Simulation summary

Calculations on Cs₂Zn₃TeS₃ in C2/m, No. 12 with HSE06 hybrid DFT yield a calculated smallest direct band-gap energy Eg,dir of 1.97 eV. Calculations on SrAlGeH in P3m1, No. 156 (element: H) with r2SCAN meta-GGA yield an average binding energy of the H atoms of 0.78 eV per atom, a volume expansion on H insertion, relative to the empty host of 1.7 %, an energy above competing phases after complete H removal of -2 meV per atom, a magnitude of the volume expansion relative to the H-free host of 1.7 % and a binding energy averaged over the H atoms of 0.78 eV.